First-principles data

| crystal | space group | theory | density of states N(E) averaged over approximately EF ± 0.2 eV [states/eV per atom] | orientationally averaged unscreened plasma frequency [eV] | bare in-plane plasma frequency ωp,ab [eV] | c-axis Drude plasma frequency [eV] | bulk resistivity × MFP, directional mean [10⁻¹⁶ Ω m²] | ρλ perpendicular to the c-axis [10⁻¹⁶ Ω m²] |
|---|---|---|---|---|---|---|---|---|
| beta-MoB2 | #166 | DFT (PBEsol) | 0.306 | 6.278 | 5.575 | 7.490 | 8.555 | 10.02 |